Computed values

According to r²SCAN, an O atom (bonded to 1 In and 2 Ga; 3.51 Å from the defect) at an O vacancy (charge +2; the missing O was bonded to 2 In and 2 Ga; nearest metals In at 2.3 Å, Ga at 2.5 Å, In at 2.6 Å, Ga at 3.0 Å and Ga at 3.3 Å) in low-density amorphous InGaZnO4 (5.53 g/cm³) (remark: such values missed their lab check; a learned potential made the glass) has a C_Q(¹⁷O) of 5.63 MHz and an electric field gradient asymmetry parameter of 0.69.
At the rev-vdW-DF2 level, MoF on C-precovered Mo(110) (10.7 C/nm²) (lateral cell area: 1.12 nm²) (remark: this method missed its lab check on clean surfaces; the surface itself rearranges; the layer rearranges into a lower form than its reference; the layer has a lower arrangement that the search missed; may include a further rebuilding of the surface) shows a formation energy, ΔE_form, using solid Mo, HF gas and H2 gas as references of -1.95 eV and an E_ads − E_ads(clean surface), positive if weaker of -1.61 eV.
At the r2SCAN+rVV10 level, the etch step *IrO + *O → IrO2(g) (the Ir is an adatom, and takes O from the terrace) on O-covered Ir(111) (3.9 O atoms per nm² on the terrace) (A = 1.02 nm² per surface cell) (remark: not checked against measurements) shows a reaction energy with the products still adsorbed of 0.34 eV.
At the optB88-vdW//PBE0-D3(BJ) level, the gas-phase reaction SiH3Br → SiHBr + H2 (remark: the same calculation in ωB97M-V missed its lab check on main-group barriers) shows an enthalpy barrier at 298 K for one step of 231.7 kJ mol⁻¹.
According to LDA, layered perovskite Sr3Ti2O7 (Ruddlesden-Popper type) with Zr occupying 1 of the Ti sites in every 2 formula units (stress-free, space group C2, the ideal Ruddlesden-Popper cell's axes a ≤ b) (remark: not checked against measurements; its symmetry isn't settled) has an a-axis length of 3.880 Å, a b of 3.881 Å, a lattice parameter c of 20.414 Å, a cell volume divided by the number of formula units of 153.68 Å3 and an average bond angle at anions shared by neighboring octahedra of 170.1 deg.
At the RPA@PBEsol//r2SCAN+rVV10 level, OH adsorbed on bare Cu(100) (coverage 0.99 per nm², intact) shows an adsorption energy, defined as E(adsorbate/surface) − E(surface) − E(free adsorbate) of -3.09 eV.
At the transition-state theory on HSE06-D3(BJ)//r2SCAN+rVV10 level, the reaction O-H* + MoO2Br2 → O-MoO2Br* + HBr on amorphous HfO2 surface bearing 6.7 OH groups per nm² (surface cell area 1.19 nm², p = 10 Pa) (remark: not checked against measurements; one patch of a glass that a learned potential made; with estimated vibrations) shows a log10(k_des/s⁻¹) of the gaseous product at 250 °C of 12.9.
According to HSE06, Si-doped monoclinic Hf0.5Zr0.5O2 (P21/c) with 3.12% of cation sites substituted (0 GPa, Zr16Hf15SiO64 quasirandom supercell, single configuration) has an average clamped static dielectric constant of 17.8, a smallest principal component of the clamped static dielectric tensor of 15.2, an intermediate principal static dielectric constant at constant strain of 18.2 and a maximum principal static dielectric constant, strain-clamped of 20.2.
According to HSE06 on r2SCAN geometries, an O atom (bonded to 2 In, 1 Ga and 1 Zn; 3.30 Å from the defect) at an O vacancy (charge +2; the missing O was bonded to 1 In, 2 Ga and 1 Zn; nearest metals Zn at 2.0 Å, In at 2.1 Å, Ga at 2.2 Å, Ga at 2.3 Å and In at 3.7 Å) in In-Ga-Zn oxide (amorphous, 3:1:2 metal atomic ratio) (remark: such values missed their lab check; a learned potential made the glass; includes a lasting rearrangement of the glass) has a C_Q(¹⁷O) of -1.84 MHz.
According to r²SCAN, substitutional Mg on the Ga site adjacent to substitutional O on the N site in wurtzite gallium nitride (space group P6_3mc) (charge 0, atom: O with 3 Ga at 1.99 to 2.00 Å and 1 Mg at 2.05 Å, part of the defect) has a net Bader charge on O in the ground state of -1.38 e.
According to HSE06+rVV10 on r2SCAN+rVV10 geometries, one Ga adatom on freestanding monolayer h-BN with a ring vacancy of six atoms whose 6 edge atoms each bear one H (adsorption geometry, 72-atom sheet under periodic boundary conditions) has a HOMO energy referenced to vacuum at the atom-bearing face of -3.76 eV and a LUMO level, with the atom-side vacuum level as zero of -2.06 eV.
At the RPBE on rescaled r2SCAN geometries level, a suspended (110)-oriented film, 0.72 nm in thickness, of Al3Sc (scandium trialuminide) (space group Pm-3m) (5 atomic planes, Al termination on each side, ordered H adsorption on the top surface at 4.2 atoms nm⁻², [001] transport at 300 K) (remark: not checked against measurements) shows a ballistic conductance per unit width of 6.59 G₀/nm, a Sharvin conductance per unit cross section G_Sh/A of 0.699 ×10¹⁵ S/m², an area-normalized ballistic conductance relative to bulk of 1.22, a ratio of electrical conductivity to that of the bulk for a common constant relaxation time of 0.812 and a fraction of the adsorbate-free film's ballistic conductance along the same lattice direction of 0.901.
At the HSE06 on r2SCAN+rVV10 geometries level, anatase TiO2 co-doped with 1 Al substituting for Ti and 1 interstitial Li per 8 formula units (relaxed to zero stress, lowest-energy configuration sampled, SG P222) (remark: not checked against measurements) shows a calculated E_gap of 3.61 eV.
At the HSE06-D3(BJ)//r2SCAN+rVV10 level, the ligand transfer F* + AlCl(CH3)2 → CH3* + AlFCl(CH3), which hands CH3 to a top Si atom (originally bonded to 3 O and 1 F) on amorphous SiO2 (4.1 F nm⁻²) (A = 1.45 nm² per surface cell) (remark: not checked against measurements; one patch of a glass that a learned potential made) shows an E_ads of the reactant prior to reaction (more negative = stronger binding) of -0.83 eV, a net reaction energy including product desorption, relative to the separated reactants of -0.55 eV, an energy of the adsorbed product state with respect to the separated reactants of -1.26 eV and a product desorption energy of 0.70 eV.
At the transition-state theory on rev-vdW-DF2//r2SCAN+rVV10 level, bis(cyclopentadienyl)dihydridomolybdenum adsorbed on a full inhibitor layer of bis(dimethylamino)dimethylsilane (bound by SiMe2(NMe2)2 + H* → SiC4H12N* + C2H7N; 1.8 per nm²) on amorphous Al2O3 surface bearing 7.2 OH groups per nm² (surface cell area 1.11 nm², p = 10 Pa) (remark: not checked against measurements; one patch of a glass that a learned potential made; the slab has a lower form; with estimated vibrations) shows a lg θ_eq for molecular adsorption at 250 °C, with no reactions considered of -8.7.
According to a mean-field microkinetic model on rev-vdW-DF2 (worse than guessing on published processes), Rh growth on the Rh(111) surface by thermal ALD with Rh(EtCp)(COD)/CH3CH2I/H2 cycles (doses: 10 Pa for 2 s then 100 Pa for 10 s then 100 Pa for 10 s, with 5 s purges, cod: 1,5-cyclooctadiene) (remark: this model missed its lab check; the model has no sink for the precursor's carbon, so any that stays limits growth; by-products leave only because the model's crowding weakens their binding; self-limited growth, with solid C favoured) has a net growth per cycle of rhodium at a deposition temperature of 300 °C of 0.32 atoms/nm².
At the ωB97M-V//ωB97X-D3(BJ) level, LaI2⁻ formation by electron attachment to gas-phase LaI3 with loss of a neutral iodine atom (remark: not checked against measurements) shows a thermochemical threshold E_th(0 K) of 2.29 eV.
According to LDA, the polar o-phase of ZrO2 (Pca2₁) ((011) film, ε_xx = ε_yy = -3%) (remark: not checked against measurements) has a cell length a of 5.057 Å, a lattice parameter b of 5.034 Å and a lattice constant c of 5.024 Å.
At the ωB97X-D3(BJ) level, gaseous Al(OMe)2⁺ (singlet, cation of: dimethoxoaluminium) shows a central atom–ligand distance d(Al–O) of 1.590 Å and an O–Al–O interatomic angle of 180 deg.
According to ωB97M-V/SMD//B3LYP-D4, the intermediate in the aqueous cleavage of the Si-Cl bond of Si(SiH3)3-Cl (a cluster model of silicon after a halogen's etch) by NH3 (3 further explicit waters, etchant at 1 mol/L, associative path; at this point: adduct) has a Si–Cl(leaving group) Wiberg bond index of 0.22, a charge of the central Si in Knizia's intrinsic atomic orbital scheme of 0.29 e, a q_IAO(leaving Cl) of -0.67 e and a Si–N Wiberg index for the newly created bond of 0.54.
According to r2SCAN on r2SCAN+rVV10 geometries, the adsorbed product of the step Si-H* + AlMe3 → Si-AlMe2* + CH4 on H/Si(100)-(2×1) (1 ML, one H per dimer atom) (θ = 0.85 nm⁻²) (remark: the product may have lower forms) has an adsorbate-induced VL shift vs. the surface before adsorption of -0.25 eV.
According to r²SCAN, In (indium) (space group I4/mmm) (body-centred tetragonal structure, in tension along [001], other stresses relaxed) (remark: in r2SCAN the structure is unstable, or nearly so, even before it's strained) has a deformation energy ΔE at 1% strain in tension of 0.1 meV per atom, a deformation energy ΔE at 2.5% strain in tension of 0.6 meV per atom, a deformation energy ΔE at 5% strain in tension of 2.8 meV per atom, a deformation energy ΔE at 7.5% strain in tension of 6.6 meV per atom, a deformation energy ΔE at 10% strain in tension of 12.0 meV per atom and a deformation energy ΔE at 12.5% strain in tension of 19.3 meV per atom.
According to PBE0-D3(BJ)//ωB97X-D3(BJ), the initial complex formed between Ga(C2H5)3 and N2H4 in the gas phase before protolytic cleavage to Ga(NH2NH)(C2H5)2 and C2H6 (singlet state) (remark: not checked against measurements) has an enthalpy relative to the separated reactants at 298 K of -77.5 kJ mol⁻¹.
According to PBE0-D3(BJ) on r2SCAN+rVV10 geometries, the reaction Si-N + HBr → Si-Br + H-N of one molecule with one Si-N bond in hydrogenated amorphous silicon carbonitride (SiCN:H) with 39% H (modelled as Si36N22C28H54) (at one 1.77 Å bond picked as typical, with the attacked Si bonded to 1 N and 3 C, and the leaving N to 3 Si at angles of 113° and 119° to the bond) (remark: the same calculation in r2SCAN+rVV10 missed its lab check on reaction energies; the glass is a bond-switching model) has a Δ_rE relative to the infinitely separated molecule and glass, negative if exoergic of 0.70 eV.
At the harmonic transition-state theory on rev-vdW-DF2 level, CH3C(CH2)OH* dissociation to CH3C(CH)OH* + H* on the RhAl(110) surface exposing both Al and Rh (remark: this method missed its lab check on barriers) shows a log10(k_f/s⁻¹) at 200 °C of 9.2, a log10(k_f/s⁻¹) at 300 °C of 9.8, a log10(k_f/s⁻¹) at 400 °C of 10.2, a log10 k_b (s⁻¹ per site, unit coverages) at 300 °C of 8.3 and a log10 of the reactive sticking coefficient at 300 °C of 0.0.
According to r2SCAN + SOC, Ni3Si (trinickel silicide) (space group Pm-3m) (remark: not checked against measurements) has a ρ₀λ product (constant mean free path approximation) of 24.5 ×10⁻¹⁶ Ω m².
At the ωB97X-D3(BJ) level, gaseous Nb(OMe)2⁺ (triplet, cation of: dimethoxoniobium) shows a Hirshfeld charge on Nb of 1.13 e, a q_Hirshfeld per OCH₃ ligand of -0.06 e, a Hirshfeld spin density on Nb of 2.02 and a Hirshfeld spin population of each OMe group of -0.01.
According to HSE06, substitutional B on the Si site in HfSiO4 (hafnium silicate) (space group I4_1/amd) (global-minimum configuration found for each charge state) (remark: not checked against measurements) has a formation energy change ΔE_form at the VBM for defect charge -1 and a -1.5% hydrostatic change in cell volume of -144 meV, a formation energy change ΔE_form at the VBM for defect charge -1 and a +1.5% hydrostatic change in cell volume of 131 meV, a change in defect formation energy at -2% biaxial strain in the (001) plane for charge state -1, with the Fermi level at the VBM of -210 meV, a change in defect formation energy at +2% biaxial strain in the (001) plane for charge state -1, with the Fermi level at the VBM of 111 meV, a change in defect formation energy at -1% strain under uniaxial stress along [100] for charge state -1, most favorable orientation, Fermi level at the VBM of -44 meV and a change in defect formation energy at +1% strain under uniaxial stress along [100] for charge state -1, most favorable orientation, Fermi level at the VBM of 33 meV.
According to DLPNO-CCSD(T)/CBS//B3LYP-D4 plus ωB97M-V/SMD solvation, the aqueous cleavage of the Si-Si bond of SiH3-SiH3 (a cluster model of silicon) by two HF (explicit solvation by 3 extra waters, 1 molar etchant in preassociated form, direct channel, not via an adduct) (remark: this method missed its lab check) has a Gibbs free energy barrier at 25 °C (largest rise from the reactants or any preceding minimum) of 130.4 kJ mol⁻¹ and a log10 of the Eyring rate constant per bond (s⁻¹) at 25 °C and 1 M preassociated etchant of -10.1.
At the rev-vdW-DF2 level, Al(C2H5)3 on the Al/Ir-terminated (110) surface of IrAl (remark: a bond is so stretched that an adsorbate may be little more than its pieces; some starts fell apart, so it may be short-lived) shows a closest Al(ads)–Ir(surf) contact of 2.51 Å, a shortest Al(adsorbate)–Al(surface) bond length of 2.91 Å, a closest C(ads)–Ir(surf) contact of 2.21 Å, a longest C–C bond in the adsorbed species of 1.54 Å and a longest Al–C bond in the adsorbed species of 2.03 Å.
At the LAK + Boltzmann transport with a constant mean free path level, BaPd2Sb2 (space group P4/nmm) (r2SCAN structure) (remark: not checked against measurements) shows a [ρ(B) − ρ(0)]/ρ(0) (orbital, B ⊥ J, mean of three axes, Bλ = 100 T nm) of 4.0 %, a [ρ(B) − ρ(0)]/ρ(0) (orbital, B ⊥ J, mean of three axes, Bλ = 1000 T nm) of 68 %, a longitudinal orbital magnetoresistance Δρ/ρ at Bℓ = 100 T nm, averaged over three axes of 2.0 % and a longitudinal orbital magnetoresistance Δρ/ρ at Bℓ = 1000 T nm, averaged over three axes of 21 %.
According to transition-state theory with Eckart tunneling on PBE0-D3(BJ)//ωB97X-D3(BJ) (ωB97X-V for some structures), the gas-phase reaction MoOF4 + cyclo[OSiH2OSiH2OSiH2OSiH2] → MoO(OSiH2OSiH2OSiH2OSiH2F)F3 (second reactant: a molecular model of a siloxane ring of four Si; surface modeled: silica) (remark: not checked against measurements) has a log₁₀[k_∞(100 °C)/(cm³ molec⁻¹ s⁻¹)] of -19.0, a log₁₀[k_∞(200 °C)/(cm³ molec⁻¹ s⁻¹)] of -18.2, a log₁₀[k_∞(300 °C)/(cm³ molec⁻¹ s⁻¹)] of -17.6 and a log₁₀[k_∞(400 °C)/(cm³ molec⁻¹ s⁻¹)] of -17.2.